Computed values

According to r2SCAN+rVV10, tetragonal CsNi₂As₂ [I4/mmm, No. 139] has a magnetic moment of 0.00 μB/atom. At the r²SCAN level, monoclinic Tl₄BeO₂F₂ [C2, No. 5] shows an atomic volume of 19.9 Å^3/atom. At the r2SCAN+rVV10 level, tetragonal K₂SnI₆ [I4/m, No. 87] (remark: without LO-TO splitting) shows a highest Γ-point phonon frequency of 165 cm-1. At the r²SCAN level, orthorhombic LaAlO₃ [Imma, No. 74] shows a magnetic moment of 0.00 μB/atom. According to isotropic Eliashberg theory in PBEsol, LiRh6SiB3 [P-6m2] has an isotropic Eliashberg T_c of 1.3 K. At the r²SCAN level, tetragonal Li₂ZnGeO₄ [I4̄m2, No. 119] shows a calculated density of 5.06 g/cm^3, an energy above the lowest-energy combination of other phases of 140 meV atom⁻¹ and an E_coh of 4.39 eV atom⁻¹. At the r²SCAN level, orthorhombic ScAs₂O₄Cl [Amm2, No. 38] shows an atomic volume of 14.2 Å^3/atom. At the r²SCAN level, hexagonal NaBa₂Cu₃As₃ [P6̄2m, No. 189] shows a calculated density of 5.51 g/cm^3, an energy above the lowest-energy combination of other phases of 14 meV atom⁻¹, an E_coh of 3.54 eV atom⁻¹ and a D(E_F) of 0.20 per eV per atom. According to r²SCAN, hexagonal NbC [P6₃/mmc, No. 194] has a calculated density of 7.34 g/cm^3, an E_coh of 7.28 eV atom⁻¹ and a D(E_F) of 0.417 per eV per atom. Experiment gives NbC (NaCl type, Fm-3m) a cohesive energy of 8.31 eV per atom. Experiment gives NbC (rock-salt, Fm-3m) a density of 7.6 g/cm³. At the r2SCAN+rVV10 level, cubic CuSn₃As₄ [P4̄3m, No. 215] shows a heat of formation of -0.04 eV atom⁻¹. At the HSE06 level, TeI [C2/m] shows a computed band-gap energy of 0.95 eV. In experiments on it, the band gap is 0.78 eV (β, single crystal, thermal gap from conductivity, electrical conductivity vs temperature). According to r²SCAN, sulvanite-type Cu3VTe4 [P-43m] has an atomic volume of 25.7 Å^3/atom. According to r2SCAN with independent particles and r2SCAN's gap, α-CdP₂ has an IPA optical dielectric constant of 9.20 and a spread in the absorption edge across light polarizations of 0.01 eV. Experimentally, CdP2 (tetragonal) has an electronic permittivity of 7.7 (single crystal, along c, 300 K, infrared reflectivity oscillator fit). According to r²SCAN, Hf3TaC4 [R-3m] has a magnetic moment of 0.00 μB/atom. According to r²SCAN, monoclinic Cs₂Li₂ZrPo₄ [C2/m, No. 12] has a magnetic moment of 0.00 μB/atom. According to r2SCAN+rVV10, hexagonal Rb₆HgS₄ [P6₃mc, No. 186] has a piezoelectric d coefficient for hydrostatic loading of 7.4 pC/N, a minimum principal strain per unit electric field along the polar axis of -10.9 pC/N, a maximum shear-mode piezoelectric charge coefficient of 31.6 pC/N and a max. thickness-shear k² of 9.7 %. According to r2SCAN+rVV10, rhombohedral Mg₅GeSb₂ [R3̄m, No. 166] has a magnetic moment of 0.00 μB/atom. At the r²SCAN level, rhombohedral Au₄Hg₂Pb [R3̄m, No. 166] shows an atomic volume of 21.8 Å^3/atom. According to derived from HSE06 and from r2SCAN's bands with HSE06's correction to the gap (with spin-orbit coupling), trigonal YAgTe₂ [P3̄m1, No. 164] (temperature: 300, carriers: holes, doping: 19) has a computed E_g^SOC of 0.93 eV. At the r²SCAN level, tetragonal Rb₂AgPdCl₅ [P4/mmm, No. 123] shows a conduction-band effective mass of 0.52 m₀. According to r²SCAN, tetragonal Zr₂AuH₂ [I4/mmm, No. 139] has an atomic volume of 13.5 Å^3/atom. According to r2SCAN+rVV10, rhombohedral Na₃AlF₆ [R3̄, No. 148] has a lowest zone-centre optical mode frequency of 115 cm-1 and a wavenumber of the highest vibrational mode at the Brillouin zone center with TO–LO splitting of 672 cm-1. According to HSE06, hexagonal LiCa₂Zn₂P₃ [P6₃/mmc, No. 194] has a magnetic moment of 0.00 μB/atom. According to r2SCAN, of the electrons alone, NaBi3O4Br2 [Amm2] has an optical refractive index of 2.250 and a refractive index anisotropy (Δn) of 0.184. According to r2SCAN+rVV10, tetragonal Tl₄SrS₃ [I4/mcm, No. 140] has a magnetic moment of 0.00 μB/atom. According to HSE06, triclinic Tl₄WMoO₈ [P1, No. 1] has a computed band-gap energy of 3.98 eV. At the r2SCAN+rVV10 level, triclinic ZnP₅S₃ [P1̄, No. 2] (gap: HSE06, wavelength: 589, thickness: 500) shows a computed Kane energy at the minimum direct band gap of 1.57 eV. According to r²SCAN, Ca2Ir2Ge [C2/m] has a heat of formation of -0.46 eV atom⁻¹. At the r²SCAN level, orthorhombic MgNiB [Pnma, No. 62] shows a heat of formation of -0.20 eV atom⁻¹. At the HSE06 level, hexagonal KBeP [P6₃/mmc, No. 194] shows a computed band-gap energy of 1.82 eV. According to r2SCAN+rVV10, rhombohedral LiBeF₃ [R3̄, No. 148] has a static ε_r of 3.7. At the HSE06+D3 level, hexagonal SnSi [P6₃mc, No. 186] shows a magnetic moment of 0.00 μB/atom.